Computed values

Nb2MnGe (Ama2) by HSE06 -> Voigt-Reuss-Hill Poisson ratio ν_VRH 0.295, polycrystalline longitudinal elastic wave velocity vl 6.240 km/s, isotropic aggregate VS 3.367 km/s, elastic-constant Debye temperature TD 455.3 K